Calculated properties

Calculations on gallium arsenate in Cmcm with DFT-r2SCAN yield an a-axis hole effective mass of 0.88 m0, a c-axis hole mass mh,c of 4.1 m0 and a mh* (∥ b) of 9.8 m0.
Calculations on ordered CuSe0.5S1.5 in Pm with DFT-r2SCAN yield an interband contribution to ε2 at 3 eV of 6.0 and an interband contribution to ε2 at 5 eV of 5.5.